Computed values

Crystal; Space group; Case; Functional; Remark; Result
hafnon (HfSiO4); -; point defect Ni_Si, in the growth that favours it most, with chemical potentials relative to the elements of -1.31 eV for Ni and -7.1 eV for Si; r2SCAN with HSE06 band edges; not checked against measurements; "formation energy with Fermi level at valence band top (charge +1) 1.89 eV; formation energy with Fermi level at valence band top (charge 0) 2.94 eV; formation energy with Fermi level at valence band top (charge -1) 4.78 eV; formation energy with Fermi level at valence band top (charge -2) 8.62 eV; formation energy with Fermi level in mid gap 1.15 eV"
protolytic elimination of HCl from RhCl3 + H2O2 to form Rh(OOH)Cl2 in the gas phase; -; -; ωB97X-D3(BJ); a ground state's spin is unsure; "activation entropy at 298 K and 1 bar (from separated reactants, singlet path) -173.3 J/(mol K); zero-point contribution to the activation enthalpy (from separated reactants, singlet path) -5.3 kJ/mol"
surface-hydroxylated m-HfO2(-111) (2.3 OH_t and 2.3 OH_br per nm²); -; I atom (bonded to Ti) of intact adsorbed TiI4, coverage 0.76 per nm²; r2SCAN+rVV10; a bond of the surface opens; "bond length I-Ti 2.67 Å; height above the adsorbate-free surface's top heavy atom 2.9 Å"
TiB2; P6/mmm; iron impurity atoms dissolved, rich limits set by the pure elements or spontaneous vacancies, ignoring other compounds; PBEsol on r2SCAN geometries; "not checked against measurements; may not be converged with the cell's size; this route is in doubt"; "equilibrium activation energy of diffusion as an interstitial, from its most stable site (Ti-rich) 4.50 eV; equilibrium activation energy of diffusion as an interstitial, from its most stable site (B-rich) 7.28 eV"
amorphous oxide of In and Ga in the atomic ratio 1:2; -; O atom (bonded to 1 In and 2 Ga at 1.87 to 2.14 Å), defect-free, quenched sample 7; HSE06 on r2SCAN geometries; "such values missed their lab check; a learned potential made the glass"; quadrupole coupling C_Q of ¹⁷O 5.84 MHz
gaseous SiCl3(acac); -; name: (acetylacetonato)trichlorosilane; binary-encounter-Bethe (BEB) theory on G0W0 levels//ωB97X-D3(BJ); this method missed its lab check; peak total electron-impact ionization cross section 28.1 Å²
Al–Sb bond cleavage in AlCl2(H2O)-SbH2 (a cluster model of AlSb) by HF in aqueous solution; -; 3 further explicit waters, etchant at 1 mol/L, a path on which the metal first binds the new group; ωB97M-V/C-PCM//B3LYP-D4; "this method missed its lab check; the metal has fewer neighbors than in many solids, so may react far more easily than its film; the metal may hold too few waters; ωB97M-V's barriers on metals are below measured ones"; "Gibbs energy barrier at 25 °C (largest rise from the reactants or any minimum reached first) 32.2 kJ/mol; log10 of the Eyring rate per bond in s⁻¹ (25 °C, 1 mol/L of etchant) 7.1"
GaInS2Se in a single α-In2Se3-type layer with bottom-up stacking S, Ga, Se, In, S; -; the polar form is the one with its fourfold metal below, in the reversed form with its fourfold metal above, on the polar form's lattice; r2SCAN+rVV10; not checked against measurements; calculated band gap 1.40 eV
B1 MgO; -; point defect Os_Mg, charge +2, spin 1, about D4h symmetry, nucleus: O with 6 Mg at 2.09 to 2.13 Å, 3.62 Å from the atom with the most spin, mean of 8 alike; PBEsol on HSE06 geometries; -; "isotropic ¹⁷O hyperfine coupling a -0.41 MHz; axial ¹⁷O hyperfine coupling b (A∥ = a + 2b) -0.23 MHz; quadrupole coupling eQVzz/h of ¹⁷O 0.09 MHz; net spin on the atom (in its Voronoi cell) 0.002 electrons"
N diffusion along the coincidence interface of Cu(111) with N-terminated WC-type TaN(0001); -; matched at 4:3 surface cells, rotated by 30°, TaN strained by -0.6% and -0.6%; DFT (PBEsol); "the same calculation in r2SCAN missed its lab check; an idealized interface"; segregation energy from its most stable site in bulk Cu (negative if bound) -0.03 eV
N substituting for O near the a-HfO2/a-In2O3 interface; -; 2.3 Å into the amorphous In2O3 from interface 1; TASK; "one site in one model; one charge is only metastable; the glass itself may hold the carrier; includes a wider rearrangement of the stack; its depth differs with its charge; the same calculation in HSE06 missed its lab check"; transition level above valence band of amorphous In2O3 (+6/+5) -0.51 eV
amorphous In-Zn oxide (In:Zn = 5:1); -; "O atom (of a hydroxyl; neighbours In at 2.12 Å (which has 5 O), In at 2.21 Å (6 O); H at 0.993 Å; 0.99 Å from the defect) at interstitial H (charge +1; as a hydroxyl; nearest metals In at 2.6 Å, In at 2.7 Å, In at 2.8 Å, In at 2.9 Å and In at 3.1 Å)"; LAK with a full core hole on r2SCAN geometries; "such values missed their lab check; a learned potential made the glass"; "shift of the onset of the O K-edge absorption (relative to the same atom without the defect) 1.93 eV; shift of the centroid of the O K-edge absorption (relative to the same atom without the defect) 1.07 eV"
cubic SrTiO3 (Pm-3m) containing 2.1×10²¹ cm⁻³ substitutional Nb on Ti sites (12.5% site fraction); -; periodic array of neutral dopants, at the undoped r2SCAN lattice, no spin-orbit coupling; DFT (r2SCAN); "the same calculation in HSE06 missed its lab check; forms that distort the whole host were lower"; "optical effective mass (undoped host with as many electrons in rigid bands) 0.783 m_e; unscreened plasma energy (undoped host with as many electrons in rigid bands) 1.92 eV"
gaseous MoO2(C2H5)(acac); -; acac: acetylacetonate; ωB97X-D3(BJ); -; dipole moment 6.60 D
5-layer stack of InSe in AbbA CaaC BccB CaaC AbbA stacking; -; sites lettered from the bottom, anions in capitals; HSE06 on r2SCAN+rVV10 geometries; not checked against measurements; "conduction band minimum relative to the vacuum above (at Γ) -4.444 eV; share of the conduction band minimum on layer 1 from the bottom 14 %; share of the conduction band minimum on layer 2 from the bottom 23 %; share of the conduction band minimum on layer 3 from the bottom 26 %; share of the conduction band minimum on layer 4 from the bottom 23 %; share of the conduction band minimum on layer 5 from the bottom 14 %"
anatase TiO2 with 2 Ga for Ti and 1 Mo for Ti in 16 formula units; -; lowest arrangement found, stress-free; r2SCAN+rVV10; "this method missed its lab check; these methods wrongly put other TiO2 phases below rutile"; energy relative to the rutile phase 34.0 meV per formula unit
third transition state in the aqueous cleavage of the Si-Si bond of Si(OH)2-Si on an edge of a ten-atom cage cut from silicon and capped with H, as on a (100) face (a cluster model of silicon) by F⁻ with NH4⁺; -; "3 further explicit waters, etchant at 1 mol/L, its parts already together, associative path; at this point: H transfer"; B3LYP-D4/C-PCM; -; "Si-Si distance (bond to the leaving group) 4.124 Å; magnitude of the imaginary frequency 963 cm-1"
W growth on W(110) by thermal ALD, half-cycle A: WF6, half-cycle B: CH3CH(CH3)OH; -; doses: 10 Pa for 2 s then 100 Pa for 10 s, with 5 s purges; a mean-field microkinetic model on optB88-vdW//rev-vdW-DF2 (worse than guessing on published processes); "this model missed its lab check; no growth of W, with solid C favoured; that may be false, as this functional puts deposition too far uphill"; "net W growth per cycle (300 °C) 0.00 atoms/nm²; net W growth per cycle (400 °C) 0.00 atoms/nm²"
bare Cu(100); -; "Si atom (in ClH2Si; bonded to 2 H and Cl, and to 2 Cu of the surface) of reacted SiH2Cl2 (split into ClH2Si (on Cu) and Cl (on Cu)), coverage 0.99 per nm²"; r2SCAN+rVV10; other products may be lower; "shortest bond length Si-H 1.49 Å; longest bond length Si-H 1.60 Å; bond length Si-Cl 2.17 Å; shortest bond length Si-Cu (to the surface) 2.25 Å; longest bond length Si-Cu (to the surface) 2.37 Å; height above the adsorbate-free surface's top heavy atom 1.9 Å"
α-quartz SiO2; P3221; (P_Si–Ga_Si) defect complex, charge +1, spin 1/2, about C1 symmetry, nucleus: Si with 4 O at 1.60 to 1.64 Å, 3.87 Å from the atom with the most spin; r2SCAN on HSE06 geometries; "HSE06, which gave the structure, may spread the hole too far; the isotropic part lacks core polarization"; "isotropic ²⁹Si hyperfine coupling a 6.20 MHz; axial ²⁹Si hyperfine coupling b (A∥ = a + 2b) -0.47 MHz"
surface step Al(N(CH3)2)2(EtCp)(a) → Al(N(CH3)2)2(a) + EtCp(a) on Al/Ru-terminated RuAl (110); -; -; harmonic transition-state theory on optB88-vdW//rev-vdW-DF2; the same calculation in rev-vdW-DF2 missed its lab check on barriers; "log10 of the backward rate constant in s⁻¹ (300 °C, per site at unit coverages) 6.8; log10 of the reaction probability per collision from the gas (300 °C) 0.0"
Zn/W-codoped ZrO2 in the antipolar Pbca phase, 6.25 cation% Zn and 6.25 cation% W; -; stress-free, one quasi-random Zr28Zn2W2O64 cell; DFT (r2SCAN); not checked against measurements; energy relative to the polar Pca21 phase -0.8 meV per formula unit
As on Si at the coincident-site interface of tetragonal MoSi2 (110) and β Si3N4 (0001); -; substituting on the most compressed Si site, one solute atom per 0.53 nm², matched at 3:1 surface cells, rotated by 29.9°, Si3N4 strained by 3.1% and 2.8%; DFT (r2SCAN); "not checked against measurements; an idealized interface, with no sites tried inside the Si3N4"; segregation energy from a substitutional site in bulk MoSi2 (negative if bound) 0.20 eV
clean β-Si3N4(0001) slab; -; Si atom (bonded to 2 C and 2 N, and to N of the surface) of intact adsorbed SiMe2(NMe2)2, coverage 0.67 per nm²; HSE06 ΔSCF on r2SCAN+rVV10 geometries; "not checked against measurements; the surface is metastable, as it has a lower form; at best metastable, as a reacted form is lower"; core-level Si 2p3/2 binding-energy shift (relative to Si bonded to 2 N and 2 C in gaseous SiMe2(NMe2)2) 1.91 eV
GaN; P63mc; primary knock-on nitrogen atom, wurtzite structure, bonded to 4 Ga, 192-atom cell at 0 K, kicked about 3° off [11-20], 38° from pointing at a bonded neighbour, on a line that passes 0.2 Å from the N atom 3.2 Å ahead, one trajectory after a recoil of 15.7 eV; DFT (r2SCAN); not checked against measurements; energy stored in the relaxed damage 7.48 eV
clean Si(001)-2×1; -; "band of the bend of H bonded to Si and Sn (the lower in wavenumber of 2 such; one mode per cell) at the reacting site after the step SnH4(g) → SnH3* + H* (at neighbouring atoms of two dimers in one row (bare Si and bare Ge)), 2.4 nm² cell"; r2SCAN+rVV10; "the product may have lower forms; less sure, as it couples to atoms that were held"; "harmonic wavenumber 550 cm-1; harmonic wavenumber with D in place of H 390 cm-1"
hydroxylated hexagonal La2O3(0001), with 10.0 OH per nm²; -; "surface O atom (bonded to H and 2 La, and to Hf of the adsorbate; donating an H bond to O; 0.1 Å above the adsorbate-free surface's top heavy atom) beside the adsorbed product of the step O-H* + Hf(NEtMe)4 → O-Hf(NEtMe)3* + HNEtMe, coverage 0.83 per nm²"; r2SCAN ΔSCF on r2SCAN+rVV10 geometries; "its lab check passed, but had no case like this; one of several forms of this termination; the surface is metastable, as it has a lower form; the product may have lower forms; a little less sure, as it converged slowly"; core-level O 1s binding energy (from the vacuum level of the adsorbate-free surface, calibrated to one measured line) 534.72 eV
gas-phase oxidative addition of SiH4 to RuH2(PF3)3 to form RuH3(SiH3)(PF3)3; -; -; ωB97M-V on a saddle from the learned potential OrbMol-v2; "not checked against measurements; DFT didn't confirm this saddle"; transition-state electronic energy relative to the separated reactants (singlet path, step 2 of 2) -109.0 kJ/mol
N at the Σ9 (114)[1-10] symmetric tilt boundary in face-centred cubic Rh; -; interstitial, 0.82 solute atoms per nm²; r2SCAN + Landauer transport; "this method missed its lab check on pure metals' clean boundaries; may not be converged"; "specific resistance added to the clean boundary's 0.050 fΩ m²; specific resistance 0.460 fΩ m²; mean electron reflection probability 52.2 %; Landauer conductance per area 1.135 ×10¹⁵ S/m²"
elementary step (CH3)2NNH2* → CH3N(CH2)NH2* + H* on CH2CHCH2-covered Mo(110) with 2.7 preadsorbed CH2CHCH2 per nm²; -; 1.12 nm² cell; r2SCAN+rVV10//rev-vdW-DF2; the same calculation in rev-vdW-DF2 missed its lab check on clean surfaces' barriers; "activation barrier from the adsorbed reactant 0.39 eV; energy of the transition state less that on the clean surface, both relative to the gas 0.74 eV"
WC; P-6m2; vacancy-assisted Ge migration, on W's site, paired with a vacancy of W; DFT (r2SCAN); -; "Bader charge of Ge (in the lowest state) 1.35 e; magnetic moment of Ge (in the lowest state) 0 μB; relaxation volume (in the lowest state) 1.6 Å³; shortest Ge-C distance (in the lowest state) 1.87 Å"
rutile SnO2; -; point defect Y_Sn, charge +1, spin 1, about C2v symmetry, nucleus: Y with 6 O at 2.12 to 2.40 Å, part of the defect, 2.4 Å from the atom with the most spin; r2SCAN on HSE06 geometries; the isotropic part lacks core polarization; "isotropic ⁸⁹Y hyperfine coupling a 4.30 MHz; axial ⁸⁹Y hyperfine coupling b (A∥ = a + 2b) -0.04 MHz"